Relaxed structures from a DFT study of C on Sb's site at the Sb core of the 30° Shockley partial in GaSb (F-43m)

They can include metastable forms and reference structures, such as a clean host or a free molecule. Learned potentials proposed many of the starting structures, and made any amorphous part.

The defect in the dipole's cell (CGa288Sb287, charge +1), relaxed in r2SCAN:
576
Lattice="23.1983 -21.2788 1.0439 21.9976 21.2788 -0.9209 0 0 17.3492" pbc="T T T"
Sb 13.516 10.175 -0.389
Ga 16.041 11.05 -0.252
Ga 31.129 11.167 -0.316
Sb 18.585 6.607 -0.2
Sb 26.144 6.645 -0.167
Ga 21.096 7.492 -0.167
Ga 28.642 7.548 -0.223
Sb 21.078 10.154 -0.182
Sb 28.636 10.212 -0.232
Ga 23.586 11.037 -0.178
Sb 16.072 13.717 -0.221
Ga 18.595 14.595 -0.151
Ga 26.094 14.58 -0.172
Sb 23.708 3.09 -0.078
Ga 18.629 3.941 -0.126
Ga 26.204 3.986 -0.105
Sb 23.593 13.697 -0.14
Sb 26.143 17.235 -0.087
Sb 18.671 17.257 -0.058
Ga 21.197 18.152 -0.036
Ga 16.372 0.36 0.061
Ga 23.821 0.433 0.053
Sb 13.939 -0.654 0.152
Ga 29.062 -3.096 0.266
Sb 31.694 -7.505 0.435
Sb 34.229 -3.878 0.436
Ga 13.495 -3.395 0.361
Ga 34.212 -6.566 0.536
Ga 11.607 -6.201 0.506
C 11.596 -4.168 0.491
Sb 9.186 -7.461 0.635
Ga 6.644 -3.175 0.767
Ga 36.776 -3.036 0.929
Sb 6.664 -0.491 0.93
Ga 4.239 0.47 1.045
Sb 44.604 -0.458 1.182
Ga 42.126 0.448 1.252
Sb 4.582 3.112 1.303
Sb 36.938 -0.39 1.415
Ga 7.147 3.958 1.369
Sb 7.19 6.627 1.479
Ga 37.316 4.071 1.624
Sb 37.35 6.712 1.663
Ga 9.721 7.492 1.691
Sb 12.357 3.023 1.831
Sb 34.833 3.224 1.829
Ga 32.363 7.587 1.797
Sb 32.341 10.228 1.822
Ga 12.257 11.093 1.753
Ga 14.855 3.96 1.948
Sb 14.807 6.623 1.86
Sb 29.889 6.648 1.934
Sb 17.309 10.171 1.93
Ga 27.348 11.046 1.941
Sb 10.407 -0.78 1.98
Ga 29.948 3.99 2.005
Sb 22.368 6.621 2.01
Ga 17.322 7.508 1.953
Ga 24.871 7.505 2
Sb 24.848 10.16 1.985
Ga 19.824 11.049 1.983
Sb 19.842 13.711 2.023
Sb 27.345 13.694 1.975
Ga 22.354 14.593 2.038
Sb 32.521 -0.435 2.132
Sb 19.926 3.081 2.065
Sb 27.462 3.093 2.066
Ga 22.43 3.965 2.075
Sb 22.418 17.252 2.131
Ga 24.93 18.143 2.103
Ga 10.623 -3.467 2.168
Sb 25.125 -0.453 2.212
Ga 12.731 0.41 2.238
Ga 20.07 0.429 2.24
Ga 27.619 0.437 2.169
Ga 22.772 -17.267 2.346
Sb 17.579 -0.46 2.286
Sb 20.267 -18.165 2.385
Sb 22.838 -14.61 2.435
Ga 25.351 -13.728 2.443
Ga 22.824 -6.643 2.442
Sb 15.14 -4.018 2.421
Sb 22.753 -3.986 2.371
Ga 17.645 -3.114 2.353
Ga 25.26 -3.108 2.376
Ga 17.848 -13.699 2.498
Sb 25.373 -11.068 2.477
Sb 17.85 -11.05 2.524
Ga 20.35 -10.174 2.478
Ga 27.889 -10.191 2.522
Sb 20.321 -7.52 2.458
Sb 27.879 -7.529 2.496
Sb 30.351 -3.979 2.479
Ga 32.863 -3.053 2.532
Ga 12.817 -10.112 2.614
Sb 12.773 -7.449 2.596
Ga 15.289 -6.656 2.553
Ga 30.395 -6.641 2.577
Sb 32.943 -11.104 2.686
Sb 35.478 -7.503 2.74
Ga 34.81 0.711 2.667
Ga 7.837 -6.698 2.79
Sb 8.018 -4.072 2.806
Ga 38.011 -6.655 2.98
Ga 8.155 0.381 2.98
Sb 38.071 -3.99 3.073
Ga 40.62 -3.126 3.162
Sb 3.06 -0.465 3.213
Ga 0.588 0.454 3.287
Sb 40.89 -0.468 3.405
Ga 38.42 0.402 3.516
Sb 8.455 3.019 3.519
Sb 38.539 3.095 3.737
Ga 36.099 7.613 3.834
Ga 11.005 3.871 3.921
Sb 10.997 6.565 3.892
Sb 13.517 10.175 3.949
Ga 33.628 4.182 3.987
Sb 33.589 6.792 3.978
Ga 13.514 7.493 4.003
Ga 31.094 11.073 4.017
Sb 18.594 6.626 4.138
Ga 28.633 7.522 4.109
Sb 28.6 10.173 4.102
Ga 16.038 11.057 4.087
Sb 16.062 13.727 4.121
Sb 16.143 3.081 4.161
Sb 31.209 3.098 4.158
Ga 18.655 3.966 4.215
Ga 26.198 3.969 4.229
Sb 26.138 6.626 4.166
Ga 21.105 7.506 4.171
Sb 21.089 10.167 4.153
Ga 23.598 11.05 4.156
Sb 23.615 13.711 4.193
Ga 18.585 14.596 4.194
Ga 26.123 14.597 4.156
Sb 26.231 17.256 4.214
Ga 31.277 0.415 4.31
Sb 23.704 3.084 4.255
Sb 18.649 17.258 4.296
Ga 21.171 18.15 4.311
Sb 21.375 -0.454 4.393
Sb 28.805 -0.453 4.392
Ga 16.272 0.432 4.432
Ga 23.865 0.43 4.372
Sb 24.007 -18.161 4.511
Ga 26.533 -17.267 4.52
Sb 18.951 -3.99 4.529
Ga 21.458 -3.11 4.515
Sb 13.78 -0.499 4.533
Ga 19.023 -17.267 4.569
Sb 19.085 -14.609 4.65
Sb 26.602 -14.609 4.616
Ga 21.586 -13.723 4.611
Sb 21.6 -11.064 4.644
Ga 24.108 -10.184 4.641
Sb 24.086 -7.526 4.621
Ga 26.599 -6.652 4.648
Ga 19.062 -6.642 4.625
Sb 26.536 -3.994 4.568
Ga 13.996 -3.158 4.647
Ga 29.046 -3.1 4.61
Ga 29.13 -13.736 4.678
Sb 29.161 -11.068 4.704
Ga 16.597 -10.175 4.703
Sb 16.573 -7.531 4.693
Sb 11.506 -3.989 4.715
Sb 14.09 -11.021 4.76
Ga 31.686 -10.182 4.827
Sb 31.7 -7.503 4.771
Ga 11.568 -6.641 4.83
Sb 34.249 -3.879 4.77
Ga 34.221 -6.567 4.87
Sb 9.082 -7.562 4.953
Ga 6.776 -3.164 5.029
Ga 36.821 -3.078 5.247
Sb 6.935 -0.491 5.201
Ga 34.896 0.706 5.181
Ga 4.435 0.442 5.328
Sb 44.517 -0.458 5.553
Ga 42.036 0.452 5.641
Sb 4.609 3.102 5.626
Sb 37.183 -0.457 5.7
Ga 7.158 3.96 5.676
Sb 7.2 6.63 5.799
Ga 37.338 4.085 5.912
Sb 37.353 6.727 5.984
Ga 9.729 7.494 6.021
Sb 34.873 3.206 6.079
Ga 12.258 11.096 6.09
Sb 12.324 3.018 6.187
Sb 14.798 6.617 6.204
Ga 32.353 7.583 6.183
Sb 32.338 10.218 6.181
Ga 14.845 3.948 6.294
Ga 29.937 3.987 6.306
Sb 22.373 6.625 6.346
Sb 29.878 6.642 6.275
Ga 17.318 7.504 6.291
Ga 24.874 7.502 6.334
Sb 17.31 10.169 6.264
Sb 24.842 10.158 6.323
Ga 19.827 11.047 6.318
Ga 27.341 11.034 6.283
Sb 27.336 13.684 6.318
Sb 32.744 -0.377 6.414
Sb 19.941 3.089 6.402
Sb 27.452 3.088 6.406
Ga 22.441 3.968 6.414
Sb 19.852 13.709 6.355
Ga 22.365 14.595 6.367
Sb 22.45 17.255 6.446
Ga 24.97 18.151 6.405
Ga 20.112 0.437 6.54
Sb 17.634 -0.458 6.561
Sb 25.086 -0.458 6.577
Ga 27.567 0.432 6.551
Sb 20.25 -18.161 6.729
Ga 22.76 -17.264 6.688
Sb 22.736 -3.988 6.702
Ga 17.741 -3.113 6.72
Ga 25.245 -3.113 6.711
Sb 22.831 -14.607 6.776
Ga 17.854 -13.7 6.831
Ga 25.344 -13.719 6.782
Sb 25.372 -11.059 6.814
Ga 20.347 -10.172 6.815
Sb 20.319 -7.517 6.8
Sb 27.887 -7.518 6.831
Ga 22.821 -6.644 6.783
Sb 15.264 -4.014 6.809
Sb 30.371 -3.957 6.811
Ga 12.574 0.409 6.753
Sb 17.849 -11.052 6.864
Ga 27.891 -10.182 6.86
Ga 15.317 -6.666 6.867
Ga 30.407 -6.625 6.91
Ga 32.889 -3.015 6.853
Sb 32.946 -11.103 7.021
Ga 12.848 -10.208 6.962
Sb 12.832 -7.572 6.956
Sb 35.474 -7.501 7.082
Ga 10.328 -3.271 7.064
Ga 7.835 -6.731 7.152
Sb 7.839 -4.091 7.238
Ga 38.004 -6.65 7.332
Sb 38.054 -3.984 7.442
Ga 40.598 -3.111 7.518
Sb 3.122 -0.454 7.473
Ga 7.955 0.472 7.488
Ga 0.644 0.454 7.562
Sb 10.3 -0.685 7.739
Sb 40.767 -0.444 7.803
Sb 8.403 3.084 7.881
Ga 38.277 0.5 7.952
Sb 38.503 3.165 8.089
Sb 10.988 6.578 8.234
Ga 36.108 7.577 8.186
Ga 10.985 3.89 8.273
Ga 33.641 4.016 8.302
Sb 33.623 6.672 8.308
Ga 13.51 7.5 8.343
Sb 13.519 10.18 8.286
Sb 28.593 10.159 8.443
Ga 16.045 11.053 8.423
Ga 31.079 11.07 8.359
Sb 16.165 3.084 8.498
Sb 31.174 3.121 8.486
Ga 18.666 3.98 8.55
Sb 18.602 6.637 8.475
Sb 26.127 6.625 8.508
Ga 21.112 7.51 8.508
Ga 28.623 7.507 8.451
Sb 21.087 10.169 8.493
Ga 23.594 11.047 8.496
Sb 16.076 13.721 8.453
Sb 23.603 13.706 8.534
Ga 18.6 14.598 8.523
Ga 26.108 14.586 8.501
Ga 31.401 0.478 8.557
Sb 23.702 3.083 8.597
Ga 26.197 3.97 8.57
Sb 26.148 17.244 8.581
Sb 18.686 17.259 8.617
Ga 21.219 18.151 8.64
Sb 28.906 -0.446 8.691
Ga 16.455 0.444 8.737
Ga 23.82 0.428 8.729
Sb 24.02 -18.162 8.837
Ga 26.543 -17.268 8.843
Sb 14.013 -0.485 8.827
Sb 21.33 -0.453 8.75
Ga 19.017 -17.262 8.916
Sb 26.607 -14.61 8.943
Sb 18.991 -3.988 8.906
Sb 26.534 -3.986 8.903
Ga 21.484 -3.108 8.871
Ga 29.052 -3.098 8.94
Sb 19.077 -14.604 8.993
Ga 21.58 -13.72 8.952
Ga 29.136 -13.743 9.006
Sb 21.598 -11.06 8.983
Sb 29.163 -11.073 9.038
Ga 16.592 -10.183 9.045
Ga 24.107 -10.181 8.98
Sb 16.563 -7.532 9.036
Sb 24.092 -7.521 8.959
Ga 19.057 -6.644 8.971
Ga 26.605 -6.646 8.984
Ga 14.034 -3.149 8.988
Sb 14.091 -11.056 9.136
Sb 31.693 -7.504 9.109
Sb 34.228 -3.876 9.11
Ga 31.686 -10.184 9.162
Ga 11.612 -6.813 9.175
Ga 34.212 -6.564 9.211
Sb 11.62 -4.201 9.173
Sb 9.082 -7.578 9.308
Ga 6.638 -3.13 9.432
Ga 36.776 -3.034 9.603
Sb 6.667 -0.453 9.601
Ga 4.229 0.476 9.717
Sb 44.608 -0.457 9.856
Ga 42.129 0.447 9.927
Sb 4.575 3.119 9.976
Ga 7.131 3.985 10.043
Sb 36.938 -0.387 10.09
Sb 7.186 6.647 10.153
Ga 37.313 4.08 10.306
Sb 37.344 6.723 10.354
Ga 9.723 7.496 10.367
Ga 12.259 11.095 10.428
Sb 12.36 3.038 10.508
Sb 34.832 3.226 10.507
Sb 14.81 6.633 10.537
Ga 32.36 7.574 10.476
Sb 32.34 10.211 10.503
Ga 14.864 3.971 10.626
Sb 29.885 6.638 10.611
Ga 17.327 7.514 10.63
Sb 17.313 10.177 10.607
Ga 27.343 11.038 10.621
Sb 10.374 -0.691 10.678
Sb 19.934 3.088 10.743
Sb 27.459 3.088 10.743
Ga 29.946 3.982 10.682
Sb 22.369 6.624 10.687
Ga 24.872 7.503 10.678
Sb 24.843 10.159 10.663
Ga 19.828 11.054 10.659
Sb 19.848 13.716 10.698
Sb 27.342 13.69 10.654
Ga 22.362 14.596 10.714
Sb 32.521 -0.433 10.808
Ga 27.617 0.432 10.846
Ga 22.436 3.967 10.753
Sb 22.443 17.256 10.813
Ga 24.964 18.146 10.799
Sb 25.122 -0.456 10.889
Ga 12.737 0.429 10.946
Ga 20.083 0.436 10.92
Ga 22.773 -17.266 11.02
Sb 17.597 -0.454 10.969
Sb 20.268 -18.164 11.059
Sb 22.838 -14.609 11.109
Ga 25.351 -13.727 11.117
Sb 20.323 -7.518 11.139
Ga 22.826 -6.643 11.121
Sb 22.743 -3.986 11.06
Ga 17.738 -3.11 11.078
Ga 25.253 -3.111 11.057
Ga 17.846 -13.701 11.178
Sb 17.847 -11.052 11.208
Sb 25.371 -11.067 11.15
Ga 20.347 -10.173 11.156
Ga 27.889 -10.193 11.196
Sb 27.878 -7.53 11.17
Ga 15.311 -6.662 11.215
Sb 15.258 -4.009 11.172
Sb 30.347 -3.979 11.152
Ga 32.86 -3.052 11.206
Ga 12.848 -10.204 11.34
Ga 30.393 -6.641 11.252
Ga 10.363 -3.275 11.347
Ga 34.81 0.712 11.343
Sb 32.945 -11.1 11.361
Sb 12.828 -7.567 11.371
Sb 35.48 -7.502 11.414
Ga 7.841 -6.72 11.503
Sb 7.863 -4.077 11.553
Ga 38.012 -6.654 11.654
Sb 38.075 -3.989 11.745
Ga 8.128 0.446 11.665
Ga 40.626 -3.126 11.834
Sb 3.067 -0.46 11.893
Ga 0.591 0.453 11.962
Sb 40.892 -0.469 12.08
Ga 38.422 0.401 12.19
Sb 8.438 3.063 12.198
Sb 38.54 3.095 12.413
Ga 36.1 7.614 12.545
Ga 11.003 3.874 12.604
Sb 10.996 6.568 12.569
Sb 13.518 10.176 12.625
Ga 33.629 4.183 12.667
Sb 33.588 6.792 12.661
Ga 13.514 7.494 12.681
Ga 31.095 11.074 12.695
Sb 16.141 3.079 12.838
Sb 31.209 3.099 12.836
Sb 18.593 6.625 12.815
Sb 26.138 6.626 12.844
Ga 21.104 7.506 12.848
Ga 28.633 7.523 12.785
Sb 21.089 10.167 12.83
Sb 28.601 10.173 12.78
Ga 16.039 11.058 12.763
Ga 23.598 11.051 12.836
Sb 16.062 13.728 12.795
Ga 26.124 14.598 12.842
Sb 23.704 3.084 12.933
Ga 18.653 3.965 12.891
Ga 26.197 3.969 12.906
Sb 23.616 13.712 12.871
Ga 18.586 14.596 12.868
Sb 26.237 17.256 12.941
Ga 31.277 0.415 12.987
Sb 18.653 17.258 12.968
Ga 21.176 18.149 12.984
Sb 21.376 -0.455 13.077
Sb 28.805 -0.453 13.069
Ga 16.267 0.428 13.107
Ga 23.866 0.429 13.051
Sb 24.008 -18.162 13.185
Ga 19.025 -17.267 13.245
Ga 26.532 -17.265 13.198
Sb 26.537 -3.995 13.245
Ga 21.462 -3.111 13.223
Sb 13.774 -0.503 13.228
Sb 19.086 -14.609 13.327
Sb 26.602 -14.607 13.291
Ga 21.587 -13.723 13.286
Sb 21.601 -11.064 13.32
Ga 24.109 -10.185 13.317
Sb 24.087 -7.526 13.299
Ga 26.6 -6.654 13.325
Ga 19.063 -6.642 13.309
Sb 18.956 -3.99 13.274
Ga 13.988 -3.164 13.346
Ga 29.047 -3.1 13.286
Ga 29.129 -13.734 13.36
Sb 29.161 -11.066 13.381
Ga 16.595 -10.169 13.386
Sb 16.572 -7.524 13.375
Sb 31.7 -7.502 13.445
Sb 34.249 -3.879 13.442
Sb 14.092 -11.021 13.511
Ga 31.686 -10.181 13.502
Ga 11.569 -6.632 13.536
Ga 34.221 -6.566 13.544
Sb 9.085 -7.562 13.662
Sb 11.507 -3.979 13.659
Ga 6.779 -3.155 13.813
Ga 36.821 -3.079 13.918
Sb 6.935 -0.484 13.882
Ga 34.897 0.705 13.857
Ga 4.435 0.444 14.012
Sb 44.52 -0.459 14.229
Ga 42.039 0.45 14.315
Sb 4.608 3.103 14.305
Sb 37.183 -0.46 14.373
Ga 7.156 3.96 14.375
Sb 7.199 6.629 14.483
Ga 37.342 4.075 14.593
Sb 37.361 6.715 14.675
Ga 9.728 7.494 14.699
Sb 34.874 3.204 14.756
Ga 12.257 11.096 14.765
Sb 12.314 2.995 14.864
Sb 14.793 6.604 14.88
Ga 32.356 7.599 14.863
Sb 17.305 10.162 14.94
Sb 32.342 10.238 14.864
Ga 14.83 3.932 14.971
Ga 29.939 3.996 14.983
Sb 22.37 6.621 15.022
Sb 29.883 6.654 14.952
Ga 17.311 7.496 14.968
Ga 24.873 7.502 15.011
Sb 24.845 10.156 15.001
Ga 19.822 11.042 14.995
Ga 27.344 11.036 14.963
Sb 19.847 13.704 15.03
Sb 27.334 13.683 15
Ga 22.359 14.592 15.044
Sb 32.745 -0.378 15.089
Sb 19.932 3.08 15.079
Sb 27.456 3.093 15.082
Ga 22.433 3.964 15.091
Sb 22.434 17.252 15.129
Ga 24.949 18.148 15.103
Sb 17.614 -0.469 15.24
Ga 20.097 0.428 15.219
Ga 27.57 0.437 15.227
Sb 25.09 -0.457 15.254
Sb 20.253 -18.163 15.403
Ga 22.762 -17.265 15.364
Sb 22.833 -14.608 15.45
Sb 22.75 -3.989 15.393
Ga 17.647 -3.121 15.441
Ga 25.256 -3.111 15.393
Ga 17.856 -13.696 15.508
Ga 25.345 -13.72 15.459
Sb 25.374 -11.06 15.489
Sb 17.851 -11.047 15.544
Ga 20.351 -10.173 15.493
Ga 27.893 -10.183 15.538
Sb 20.319 -7.519 15.482
Sb 27.889 -7.519 15.508
Ga 15.292 -6.643 15.529
Ga 22.821 -6.645 15.462
Sb 30.375 -3.957 15.485
Ga 32.893 -3.015 15.528
Ga 12.556 0.384 15.461
Ga 30.409 -6.625 15.585
Sb 15.134 -4.003 15.581
Sb 32.945 -11.103 15.697
Ga 12.821 -10.107 15.688
Sb 12.785 -7.446 15.731
Sb 35.474 -7.501 15.756
Ga 7.825 -6.722 15.865
Ga 38.003 -6.651 16.006
Sb 7.952 -4.094 15.981
Sb 38.051 -3.985 16.114
Ga 10.555 -3.467 16.238
Ga 40.595 -3.114 16.187
Sb 3.121 -0.458 16.155
Ga 7.98 0.413 16.177
Ga 0.644 0.454 16.24
Sb 10.318 -0.776 16.437
Sb 40.769 -0.448 16.476
Ga 38.279 0.49 16.626
Sb 8.416 3.043 16.558
Sb 38.51 3.152 16.764
Ga 10.985 3.882 16.949
Sb 10.986 6.571 16.909
Ga 36.104 7.591 16.86
Ga 33.643 4.02 16.976
Sb 33.625 6.677 16.982
Ga 13.507 7.495 17.017
Ga 31.404 0.48 17.232
Sb 16.124 3.022 17.173
Sb 31.176 3.125 17.16
Sb 21.328 -0.451 17.424
Sb 28.909 -0.444 17.365
Sb 24.02 -18.162 17.514
Ga 26.544 -17.27 17.523
Ga 21.472 -3.105 17.545
Ga 19.019 -17.263 17.59
Sb 26.608 -14.612 17.62
Ga 21.584 -13.722 17.626
Sb 24.096 -7.523 17.634
Ga 19.041 -6.647 17.646
Sb 18.973 -3.99 17.579
Sb 26.547 -3.986 17.579
Sb 19.081 -14.605 17.667
Ga 29.137 -13.746 17.689
Sb 21.604 -11.063 17.657
Sb 29.163 -11.076 17.716
Ga 16.59 -10.164 17.719
Ga 24.111 -10.182 17.655
Sb 16.542 -7.516 17.708
Ga 26.608 -6.646 17.659
Sb 14.089 -11.036 17.81
Ga 31.685 -10.184 17.838
